Computed values

Calculations on an YMoO3(121) slab in Pnma with r²SCAN+U yield an E_surf of 1.59 J m-2.
With PBEsol, we obtain for a Zr3O2(0001) slab in R-3c an E_surf of 1.78 J m-2.
Calculations on a CsSbI4(110) slab in C2/c with r²SCAN+rVV10 yield an E_surf of 0.13 J m-2.
Calculations on a CeNiAl(21-31) slab in P-62m (no spin) with r2SCAN yield an E_surf of 1.53 J m-2.
With r2SCAN, we obtain for a MgGaAlO4(001) slab in Imma an E_surf of 1.69 J m-2.
With r2SCAN, we obtain for a ZnGa2S4(001) slab in P-42m an E_surf of 0.61 J m-2.
With r2SCAN, we obtain for a Hf5Ga2C3(0001) slab in R-3m an E_surf of 2.19 J m-2.
Calculations on the (001) surface of K2PbIn2O6 in Cmcm with r2SCAN yield an E_surf of 0.46 J m-2.
With r2SCAN, we obtain for an YCuO3(111) slab in Pnma (remark: may be polar) an E_surf of 1.39 J m-2.
With r²SCAN+rVV10, we obtain for a HfZr2N(021) slab in Cmc21 an E_surf of 2.40 J m-2.
Calculations on a Li3Cu2O4(001) slab in C2/m with r2SCAN yield an E_surf of 0.51 J m-2.
Calculations on the (123) surface of AgCuHgSnSe4 in I-4 with r2SCAN yield an E_surf of 0.39 J m-2.
Calculations on a monoclinic InVO4(110) slab in C2/m with r2SCAN yield an E_surf of 0.46 J m-2.
With r2SCAN, we obtain for a Pt3Sn2Sb4(101) slab in Pm an E_surf of 1.00 J m-2.
With r2SCAN, we obtain for a ScPdSn(11-22) slab in P-62c an E_surf of 1.10 J m-2.
Calculations on a Sc7Co2Te2(001) slab in Imm2 with r2SCAN yield an E_surf of 0.98 J m-2.